Simulation summary

Q: What does LAK ΔSCF on r2SCAN geometries give for a Ga atom (with a share of the trapped electrons; neighbours O at 1.88 and 1.99 Å; H at 1.58 Å; nearest metal Ga at 2.40 Å; 1.0 Å from the defect) at an O vacancy with one H 2.3 Å away (charge -1; as H on metal; the missing O was bonded to 3 Ga; the metals nearest to the vacant site are Ga at 1.0 Å, Ga at 1.7 Å, Ga at 3.0 Å, Ga at 3.5 Å and Ga at 3.6 Å) in amorphous Ga2O3 (remark: not checked against measurements; a learned potential made the glass; metals trap two of the electrons; includes a lasting rearrangement of the glass; without the cell's charged background, about 0.2 eV higher per unit of positive charge)?
A: The Ga 2p binding energy relative to the average for gallium in the defect-free film is -0.41 eV.

Task: estimate the PBEsol ΔSCF on r2SCAN+rVV10 geometries result for an F atom (bonded to Si, and to Hf of the surface) of intact adsorbed SiF2 on non-crystalline HfO₂ carrying 6.7 OH per nm² of surface (coverage 0.84 per nm²) (remark: not checked against measurements; one small patch, and a learned potential made the glass).
Answer: ΔBE(F 1s) vs. F bonded to Si in SiF₂(g) -2.89 eV

Task: estimate the HSE06-D3(BJ)//r2SCAN+rVV10 with a CCSD(T) cluster correction result for the reaction O-H* + SiI4 → O-SiI3* + HI (first ligand exchange) on α-cristobalite SiO2(101) with 4.9 single silanols per nm² (1.63 nm² cell) (remark: r2SCAN+rVV10 missed its lab check on barriers).
Answer: activation energy from the adsorbed state 1.16 eV, transition state energy ETS referenced to the non-interacting reactants 0.32 eV, ΔE‡_rev (adsorbed products → TS) 1.55 eV and overall barrier for reaction and desorption, taken as the largest uphill energy difference from any earlier to any later state 1.16 eV

Task: estimate the LDA result for rock salt ZnO with Mn on 33.3% of the cation sites (stress-free, one quasi-random Zn32Mn16O48 cell) (remark: the same calculation in r2SCAN+rVV10 missed its lab check; an electronic state is unsure; a structure has almost no gap, so the k-mesh may be too coarse).
Answer: energy relative to the wurtzite phase 150.8 meV per formula unit

Task: estimate the optB86b-vdW on r2SCAN geometries result for an In-on-Ni substitution in trinickel silicide (Ni₃Si) in Pm3̄m (remark: not checked against measurements).
Answer: heat of solution of indium (references: bulk In and bulk Ni) 1.86 eV

Q: What does r2SCAN give for Mo on Zn's site in Zn4SeS3 in P-43m (an ordered alloy)?
A: The shortest Mo–S separation, defect charge +2 is 2.34 Å, the off-center distance of the Mo dopant, charge state +2 is 0.03 Å, the shortest Mo–S separation, defect charge +1 is 2.39 Å, the off-center distance of the Mo dopant, charge state +1 is 0.19 Å, the shortest Mo–S separation, defect charge 0 is 2.43 Å and the off-center distance of the Mo dopant, charge state 0 is 0.28 Å.

Task: estimate the LAK on r2SCAN geometries result for InGaZnO₄ in the R3m structure with 11.1% Re occupancy of the In positions (dopant density 1.4×10²¹ cm⁻³) (crystal with Ga and Zn in separate layers, periodic array of neutral dopants, at the undoped r2SCAN lattice, no spin-orbit coupling) (remark: the same calculation in HSE06 missed its lab check).
Answer: EF − EV 3.261 eV, doping-induced increase in optical bandgap 1.292 eV, electron Drude effective mass 0.497 m_0 and unscreened plasma frequency 1.95 eV

Task: estimate the optB88-vdW//rev-vdW-DF2 result for splitting of CC(O)CCO* into co-products CC(C)O* and CO* on the (100) face of iridium (remark: not checked against measurements).
Answer: ΔE_rxn (species adsorbed separately) -0.77 eV